Calculated properties

We ran PBE on B1 TiC (+2.4% biaxial strain in the (001) plane) and found that its ρ_0λ within the basal plane is 23.88 10⁻¹⁶ Ω m², its ρλ along the c-axis is 25.01 10⁻¹⁶ Ω m², its strain energy is 19.26 meV per atom and its mean in-plane stress (negative in compression) is 12.00 GPa. When CsCl-type CoAl (-1.5% biaxial strain in the (001) plane, other dimensions held) is calculated with rVV10, the ρ_0λ within the basal plane is 18.07 10⁻¹⁶ Ω m², the ρλ along the c-axis is 15.02 10⁻¹⁶ Ω m², the strain energy is 7.102 meV per atom and the mean in-plane stress (negative in compression) is -6.637 GPa.